Calculations on B at the Σ3 (112)[1-10] symmetric tilt grain boundary (coherent twin) in bcc Mo (1.37 solute atoms/nm²) with RPBE (remark: the same calculation in r2SCAN missed its lab check) yield a solute segregation energy from its most stable site in bulk Mo to the most favourable segregation site (negative for exothermic segregation) of -1.22 eV.